Computed values

Calculations on RaRuTeO6 in P312 with HSE06 hybrid DFT yield a calculated E_g (direct) of 2.26 eV. Calculations on Pb2NpS4 in Pbam with HSE06 hybrid DFT yield a calculated E_g (direct) of 1.46 eV. Calculations on Na2SrUF8 in I-4m2 with HSE06 hybrid DFT yield a calculated E_g (direct) of 3.43 eV. Calculations on melilite-type Sr2CoGe2O7 with HSE06 hybrid DFT yield a calculated E_g (direct) of 3.52 eV. Calculations on C12H7NO3 in P-1 with HSE06 hybrid DFT yield a calculated E_g (direct) of 2.95 eV and a calculated SOC-corrected band gap of 2.87 eV. Calculations on Ba2HgF6 in Immm with HSE06 hybrid DFT yield a calculated E_g (direct) of 5.10 eV, a calculated SOC-corrected band gap of 4.94 eV and a calculated min. direct gap (incl. SOC) of 4.94 eV. With HSE06 hybrid DFT, we obtain for ScAlSe3 in Pnma a calculated E_g (direct) of 2.64 eV and a calculated SOC-corrected band gap of 2.56 eV. Calculations on K2WF6 in C2/m with HSE06 hybrid DFT yield a calculated E_g (direct) of 2.16 eV. With HSE06 hybrid DFT, we obtain for RbK2Al3F12 in R-3m a calculated E_g (direct) of 8.93 eV and a calculated SOC-corrected band gap of 8.91 eV. Calculations on GdMoO4Cl in C2/m with HSE06 hybrid DFT yield a calculated E_g (direct) of 4.27 eV. Calculations on MgMoPoO6 in P21212 with HSE06 hybrid DFT yield a calculated E_g (direct) of 4.31 eV, a calculated SOC-corrected band gap of 4.04 eV and a calculated min. direct gap (incl. SOC) of 4.14 eV. Calculations on Cs2RbLaF6 in P21/c with r2SCAN meta-GGA yield a calculated E_g (direct) of 6.95 eV.